Calculations on the reaction CH3CH(CH3)OH* → CH3CH(CH2)OH* + H* on Ru(0001) precovered with 9.8 O per nm² (1.02 nm² cell) with harmonic transition-state theory on RPBE//rev-vdW-DF2 (remark: the barrier may be too high, as the path starts above the reactants' lowest state; any barrier to entering the layer is left out; may be too fast, as any rise to the separated fragments isn't counted) yield a log₁₀ of the reaction probability per gas-surface collision at 300 °C, without blocking by the layer of -14.1.
Calculations on the reaction Cu(dmap)2* → Cu(dmap)* + dmap* on Al-terminated θ-CuAl2(001) precovered with 5.5 C2H5 per nm² (1.83 nm² cell, dmap: 1-dimethylamino-2-propoxide) with harmonic transition-state theory on optB88-vdW//rev-vdW-DF2 (remark: the same calculation in rev-vdW-DF2 missed its lab check on clean surfaces' barriers; the surface itself rearranges; the layer rearranges into a higher form than its reference, and a lower one may exist; any barrier to entering the layer is left out; may be too fast, as any rise to the separated fragments isn't counted) yield a log₁₀ of the reaction probability per gas-surface collision at 300 °C, without blocking by the layer of -3.3.
With harmonic transition-state theory on optB88-vdW//rev-vdW-DF2, we obtain for the elementary step WOCl4* → WCl4* + O* on the Si termination of tetragonal WSi2(112) at 6.4 nm⁻² Cl precoverage (slab cell with a surface area of 1.24 nm²) (remark: the same calculation in rev-vdW-DF2 missed its lab check on clean surfaces' barriers; the layer has a lower arrangement that the search missed; the saddle has no imaginary mode on a rigid slab; the surface itself rearranges; the layer rearranges into a higher form than its reference, and a lower one may exist; may include a further rebuilding of the surface; DFT didn't follow the whole path; the saddle is mainly another motion than the bond's breaking; may be too fast, as any rise to the separated fragments isn't counted) a log₁₀ of the reaction probability per gas-surface collision at 300 °C, without blocking by the layer of -13.4.
With harmonic transition-state theory on RPBE//rev-vdW-DF2, we obtain for the reaction Ru(chd)(CO)3* → Ru(CO)3* + chd* on Al-terminated RuAl(100) precovered with 6.2 CH3 per nm² (1.61 nm² cell, chd: 1,3-cyclohexadiene) (remark: DFT didn't follow the whole path; may be too fast, as any rise to the separated fragments isn't counted) a log₁₀ of the reaction probability per gas-surface collision at 300 °C, without blocking by the layer of -30.6.
Calculations on the decomposition of AlH(CH3)2* to Al(CH3)2* + H* over aluminum-terminated Al3Ta(110) with preadsorbed bromine (7.2 atoms/nm²) (slab cell with a surface area of 1.4 nm²) with harmonic transition-state theory on optB88-vdW//rev-vdW-DF2 (remark: the same calculation in rev-vdW-DF2 missed its lab check on clean surfaces' barriers; the layer has a lower arrangement that the search missed; the barrier may be too high, as the path starts above the reactants' lowest state; the saddle has no imaginary mode on a rigid slab; the surface itself rearranges; counts from the reactant's rearranged layer; the top may be too high, as its layer is in a higher form than the reactant's; may include a further rebuilding of the surface; any barrier to entering the layer is left out) yield a log₁₀ of the reaction probability per gas-surface collision at 300 °C, without blocking by the layer of -6.7.
Calculations on the surface reaction SiH2I2* → SiH2I* + I* on silicon-terminated NiSi2(111) precovered with 1.7 PF3/nm² (slab cell with a surface area of 1.15 nm²) with harmonic transition-state theory on rev-vdW-DF2 (remark: this method missed its lab check on clean surfaces' barriers; any barrier to entering the layer is left out; only an estimate, as no saddle converged) yield a log₁₀ of the reaction probability per gas-surface collision at 300 °C, without blocking by the layer of -0.5.
Calculations on IrCl(CO)3* → IrCl(CO)2* + CO* over IrAl(110) terminated by Al and Ir, H precoverage 7.8 nm⁻² (slab cell with a surface area of 1.02 nm²) with harmonic transition-state theory on r2SCAN+rVV10//rev-vdW-DF2 (remark: the same calculation in rev-vdW-DF2 missed its lab check on clean surfaces' barriers; the layer rearranges into a higher form than its reference, and a lower one may exist; may be too fast, as any rise to the separated fragments isn't counted; further bonds break past the saddle) yield a log₁₀ of the reaction probability per gas-surface collision at 300 °C, without blocking by the layer of 0.0.
With harmonic transition-state theory on RPBE//rev-vdW-DF2, we obtain for Si3H8(ads) → SiH3SiH2SiH2(ads) + H(ads) on C54 TiSi2(111) (Si termination, CH3CH(CH3)O precoverage 4.4 nm⁻²) (slab cell with a surface area of 1.36 nm²) (remark: the layer has a lower arrangement that the search missed; the saddle has no imaginary mode on a rigid slab; the surface itself rearranges; counts from the reactant's rearranged layer; the top may be too high, as its layer is in a higher form than the reactant's; the search may have missed a lower arrangement of the layer; the barrier may be too low, as DFT didn't follow the whole path) a log₁₀ of the reaction probability per gas-surface collision at 300 °C, without blocking by the layer of -38.0.
Calculations on the reaction Rh(acac)(CO)2* → Rh(CH3C(O)CHC(CH2)O)(CO)2* + H* on Rh(111) precovered with 11.4 Al per nm² (1.57 nm² cell, acac: acetylacetonate) with harmonic transition-state theory on rev-vdW-DF2 (remark: this method missed its lab check on clean surfaces' barriers; the layer has a lower arrangement that the search missed; the surface itself rearranges; the search may have missed a lower arrangement of the layer; may be too fast, as any rise to the separated fragments isn't counted; further bonds break past the saddle) yield a log10 of the reaction probability per gas-surface collision at 300 °C of 0.0.
With harmonic transition-state theory on RPBE//rev-vdW-DF2, we obtain for the reaction Ni(EtCp)2* → Ni(cyclo[C(CHCH3)CHCHCHCH])(EtCp)* + H* on Al/Ni-terminated NiAl(110) precovered with 11.0 H per nm² (1.64 nm² cell) (remark: may be too fast, as any rise to the separated fragments isn't counted) a log₁₀ of the reaction probability per gas-surface collision at 300 °C, without blocking by the layer of -20.3.
With harmonic transition-state theory on optB88-vdW//rev-vdW-DF2, we obtain for the dissociation of adsorbed CoH(PF3)4 into adsorbed CoH(PF3)3 and PF3 on Si-terminated CoSi2(111) with 6.1 preadsorbed Co atoms per nm² (slab cell with a surface area of 1.49 nm²) (remark: the same calculation in rev-vdW-DF2 missed its lab check on clean surfaces' barriers; the program warned about an electronic state; no saddle, as the path falls straight to the products; may be too fast, as any rise to the separated fragments isn't counted; further bonds break past the saddle) a log10 of the reaction probability per gas-surface collision at 300 °C of 0.0.
With harmonic transition-state theory on rev-vdW-DF2, we obtain for the reaction SiH3Cl* → SiH3* + Cl* on Si-terminated tetragonal MoSi2(112) precovered with 6.5 Br per nm² (1.24 nm² cell) (remark: this method missed its lab check on clean surfaces' barriers; the layer has a lower arrangement that the search missed; the barrier may be too high, as the path starts above the reactants' lowest state; the surface itself rearranges; the layer rearranges into a higher form than its reference, and a lower one may exist) a log₁₀ of the reaction probability per gas-surface collision at 300 °C, without blocking by the layer of -18.6.
Calculations on N2H4(ads) → NH2NH(ads) + H(ads) on Mo(321) at a F precoverage of 10.8 nm⁻² (slab cell with a surface area of 1.11 nm²) with harmonic transition-state theory on r2SCAN+rVV10//rev-vdW-DF2 (remark: the same calculation in rev-vdW-DF2 missed its lab check on clean surfaces' barriers; any barrier to entering the layer is left out) yield a log₁₀ of the reaction probability per gas-surface collision at 300 °C, without blocking by the layer of 0.0.
Calculations on the reaction Co(CO)4* → Co(CO)3* + CO* on Al/Co-terminated CoAl(110) precovered with 3.3 C2H5 per nm² (0.91 nm² cell) with harmonic transition-state theory on r2SCAN+rVV10//rev-vdW-DF2 (remark: the same calculation in rev-vdW-DF2 missed its lab check on clean surfaces' barriers; the barrier may be too high, as the path starts above the reactants' lowest state; the slab's lower magnetic state isn't used; may be too fast, as any rise to the separated fragments isn't counted) yield a log₁₀ of the reaction probability per gas-surface collision at 300 °C, without blocking by the layer of 0.0.
Calculations on the surface step SiHCl3* → SiCl3* + H* on the Ni termination of δ-Ni2Si(100) (cell axes b < a < c) covered beforehand with 5.7 CO per nm² (slab cell with a surface area of 1.05 nm²) with harmonic transition-state theory on rev-vdW-DF2 (remark: this method missed its lab check on clean surfaces' barriers; the layer rearranges into a higher form than its reference, and a lower one may exist; may be too fast, as any rise to the separated fragments isn't counted) yield a log₁₀ of the reaction probability per gas-surface collision at 300 °C, without blocking by the layer of -0.1.
Calculations on the reaction Ir(acac)(CO)2* → Ir(acac)(CO)* + CO* on Ir(211) precovered with 7.7 CO per nm² (1.82 nm² cell, acac: acetylacetonate) with harmonic transition-state theory on RPBE//rev-vdW-DF2 (remark: may be too fast, as any rise to the separated fragments isn't counted) yield a log₁₀ of the reaction probability per gas-surface collision at 300 °C, without blocking by the layer of -25.1.
Calculations on the reaction SiH2I2* → SiHI2* + H* on Si-terminated TaSi2(10-12) precovered with 7.9 Br per nm² (1.53 nm² cell) with harmonic transition-state theory on r2SCAN+rVV10//rev-vdW-DF2 (remark: the same calculation in rev-vdW-DF2 missed its lab check on clean surfaces' barriers; the layer has a lower arrangement that the search missed; the surface itself rearranges; the layer rearranges into a higher form than its reference, and a lower one may exist; may include a further rebuilding of the surface; the barrier may be far too high, as the top wasn't joined to the reactant; no saddle, as the path falls straight to the products) yield a log₁₀ of the reaction probability per gas-surface collision at 300 °C, without blocking by the layer of -21.0.
With harmonic transition-state theory on RPBE//rev-vdW-DF2, we obtain for the reaction PtCl2(CO)2* → PtCl2(CO)* + CO* on Si-terminated PtSi(011) (axes b < a < c) precovered with 15.8 Si per nm² (slab cell with a surface area of 1.58 nm²) (remark: the search may have missed a lower arrangement of the layer; only an estimate, as no saddle converged; may be too fast, as any rise to the separated fragments isn't counted) a log10 of the reaction probability per gas-surface collision at 300 °C of -6.8.
Calculations on Ni(CO)4* → Ni(CO)3* + CO* over NiSi(111) terminated by Ni and Si, Cl precoverage 5.2 nm⁻² (slab cell with a surface area of 1.16 nm²) with harmonic transition-state theory on r2SCAN+rVV10//rev-vdW-DF2 (remark: the same calculation in rev-vdW-DF2 missed its lab check on clean surfaces' barriers; the barrier may be far too high, as the path may not begin at the reactant's lowest pose; the layer rearranges into a higher form than its reference, and a lower one may exist; the search may have missed a lower arrangement of the layer; the barrier may be far too high, as the top wasn't joined to the reactant; no saddle, as the path falls straight to the products; may be too fast, as any rise to the separated fragments isn't counted) yield a log₁₀ of the reaction probability per gas-surface collision at 300 °C, without blocking by the layer of -9.2.
With harmonic transition-state theory on r2SCAN+rVV10//rev-vdW-DF2, we obtain for the surface reaction SiCl4* → SiCl3* + Cl* over MnP-structured RhSi(011), Si-terminated, axes b < a < c, with a preadsorbed F density of 10.1 per nm² (slab cell with a surface area of 1.58 nm²) (remark: the same calculation in rev-vdW-DF2 missed its lab check on clean surfaces' barriers; the layer has a lower arrangement that the search missed; the saddle has no imaginary mode on a rigid slab; the surface itself rearranges; counts from the reactant's rearranged layer; the top may be too high, as its layer is in a higher form than the reactant's; may include a further rebuilding of the surface; the saddle is mainly another motion than the bond's breaking; may be too fast, as any rise to the separated fragments isn't counted) a log₁₀ of the reaction probability per gas-surface collision at 300 °C, without blocking by the layer of -19.2.
With harmonic transition-state theory on RPBE//rev-vdW-DF2, we obtain for the reaction AlH3(N(CH3)3)* → AlH2(N(CH3)3)* + H* on Al-terminated Al3Ti(110) precovered with 10.0 Cl per nm² (1.4 nm² cell) (remark: the layer has a lower arrangement that the search missed; the surface itself rearranges; the layer rearranges into a higher form than its reference, and a lower one may exist; may include a further rebuilding of the surface; any barrier to entering the layer is left out; no saddle, and the path may rise further; may be too fast, as any rise to the separated fragments isn't counted) a log₁₀ of the reaction probability per gas-surface collision at 300 °C, without blocking by the layer of -13.2.
Calculations on the reaction SiH3N(CH3)2* → SiH2N(CH3)2* + H* on Si-terminated Mo3Si(110) precovered with 3.7 PF3 per nm² (1.35 nm² cell) with harmonic transition-state theory on RPBE//rev-vdW-DF2 (remark: the layer rearranges into a higher form than its reference, and a lower one may exist; may be too fast, as any rise to the separated fragments isn't counted) yield a log₁₀ of the reaction probability per gas-surface collision at 300 °C, without blocking by the layer of -11.2.
With harmonic transition-state theory on rev-vdW-DF2, we obtain for the reaction AlH(CH3)2* → Al(CH3)2* + H* on Al/Sc-terminated Al3Sc(111) precovered with 5.2 I per nm² (1.16 nm² cell) (remark: this method missed its lab check on clean surfaces' barriers; any barrier to entering the layer is left out) a log₁₀ of the reaction probability per gas-surface collision at 300 °C, without blocking by the layer of 0.0.
With harmonic transition-state theory on r2SCAN+rVV10//rev-vdW-DF2, we obtain for the reaction SiH2Cl2* → SiHCl2* + H* on Co/Si-terminated CoSi(100) precovered with 8.5 Cl per nm² (1.17 nm² cell) (remark: the same calculation in rev-vdW-DF2 missed its lab check on clean surfaces' barriers; the surface itself rearranges; the energy of spin polarization is rev-vdW-DF2's; getting through the layer probably has a higher barrier; the slab's lower magnetic state isn't used) a log₁₀ of the reaction probability per gas-surface collision at 300 °C, without blocking by the layer of -8.6.